DFT results

Within r²SCAN+rVV10, Cs3LaEr2Se6 [C2/m] is found to have a hole effective mass along [100] of 0.65 m0, a hole effective mass along b of 0.66 m0 and a mh* (⊥ ab plane) of 4.2 m0.
Within r²SCAN+rVV10, C7H5Cl2O2Re [#11] is found to have an effective hole mass along the crystallographic c axis of 1.9 m0 and a hole effective mass along b of 17 m0.
Within r²SCAN+rVV10, RbSeS2 [#1] is found to have a hole effective mass along a direction 4° from [10−1] of 0.48 m0, a hole effective mass along a direction 21° from [1−10] of 3.5 m0 and a hole effective mass along a direction 17° from [011] of 6.5 m0.
C2H4N6O [#34] was studied in r²SCAN+rVV10, where its effective hole mass along the crystallographic c axis equals 1.6 m0, its hole effective mass along b equals 4.6 m0 and its hole effective mass along [100] equals 6.3 m0.